GaN4Y3 (space group P-43m, No. 215) was studied in PET-OMat-S (machine-learned potential), where its mean atomic volume equals 16.6 Å³ per atom. Within PET-OMAD-S (machine-learned potential), TiSi3O8 (space group Cmmm) is found to have a mean atomic volume of 8.5 Å³ per atom. Within GGA-PBEsol, Zn7S4Se3 (space group R3m) (R3m order with 29% unlike pairs) is found to have a mean atomic volume of 20.6 Å³ per atom. Ge4NiRu (space group R-3m, No. 166) (+1% equibiaxial strain in (10-10)) was studied in GGA-PBEsol, where its mean atomic volume equals 16.0 Å³ per atom.